DFT results

Al₂BRh₆ (Fm-3m) was studied in r2SCAN meta-GGA, where its density of states within about 0.4 eV of the Fermi level equals 0.695 states/eV per atom.
Within r2SCAN meta-GGA, Co₄Si₄TaTi₃ (Pmm2) is found to have a density of states within about 0.4 eV of the Fermi level of 0.766 states/eV per atom.
Within optB86b-vdW, a neutral Cu-on-As antisite defect (Cu_As) in AsCuGeSe (R3m) (28-atom cell) is found to have a density of states within about 0.4 eV of the Fermi level of 0.252 states/eV per atom.
Within r2SCAN meta-GGA, Cu2SiTe3 (Cm) is found to have a density of states within about 0.4 eV of the Fermi level of 0.155 states/eV per atom, a shear modulus (Hill average) of 27.53 GPa, a Young's modulus (Hill average) of 71.39 GPa, a Poisson's ratio (Hill average) of 0.296, a longitudinal speed of sound in a polycrystal of 4.079 km/s and a transverse speed of sound in a polycrystal of 2.194 km/s.
A neutral Te vacancy in Ag3Te (Pm-3m) (32-atom cell) was studied in HSE06 hybrid DFT, where its density of states within about 0.4 eV of the Fermi level equals 0.200 states/eV per atom.
Substitutional Ti on the Zr site (Ti_Zr) (14-fold site) in MgNZr₆ (P-1) (1 in 18) was studied in r2SCAN meta-GGA, where its density of states within about 0.4 eV of the Fermi level equals 0.883 states/eV per atom.
S₂Se₂SnTi (Cm) was studied in mBEEF (remark: doubtful: the average over energy may be far from the value at the Fermi level itself, and can even change the other way), where its density of states within about 0.4 eV of the Fermi level equals 0.155 states/eV per atom.
Substitutional Ga on the Al site (Ga_Al) in Al₂Co₃Si (P4/mmm) (1 in 8) was studied in HISS, where its density of states within about 0.4 eV of the Fermi level equals 0.244 states/eV per atom, its spin polarisation near the Fermi level equals -4.73 %, its net spin moment of the cell equals 8.566 μB and its largest spin moment on one atom equals 1.069 μB.
Within BEEF-vdW, substitutional Sc on the Hf site (Sc_Hf) in 1T-hafnium(IV) telluride (1 in 9) (remark: doubtful) is found to have a density of states within about 0.4 eV of the Fermi level of 0.219 states/eV per atom.
Within r2SCAN meta-GGA, a neutral Ge vacancy in W2Mo2GeSi7 (P4mm) (48-atom cell) is found to have a density of states within about 0.4 eV of the Fermi level of 0.240 states/eV per atom.
CoMoTi₂ (Fm-3m) was studied in r2SCAN meta-GGA, where its density of states within about 0.4 eV of the Fermi level equals 0.892 states/eV per atom.
A neutral Te monovacancy (V_Te) (next to 6 Sb) in silver antimony ditelluride (AgSbTe₂) (P-3m1) (36-atom cell) was studied in DFT (PBEsol), where its density of states within about 0.4 eV of the Fermi level equals 0.444 states/eV per atom.
Mg₉Sr₃Zn₂ (Immm) was studied in HSE06 hybrid DFT, where its density of states within about 0.4 eV of the Fermi level equals 0.483 states/eV per atom.
Substitutional Ag on the Cd site (Ag_Cd) in BaCd₄Pt₂ (P4₂/mnm) (1 in 16) was studied in DFT (PBEsol), where its density of states within about 0.4 eV of the Fermi level equals 0.346 states/eV per atom.
Within DFT-LDA, ordered YIn₀.₂Al₀.₈ (P4/mmm) is found to have a density of states within about 0.4 eV of the Fermi level of 0.493 states/eV per atom.
Within DFT (PBEsol), P substituting for Sb (site 2 of 3) in InGa3AsSb3 (Pm) (1 in 12) is found to have a density of states within about 0.4 eV of the Fermi level of 0.060 states/eV per atom.